First-principles data

## Ga4NP2Bi [Pmm2]
r²SCAN results
density of electronic states g(E) within roughly 0.2 eV on either side of the Fermi level: 0.201 states/eV per atom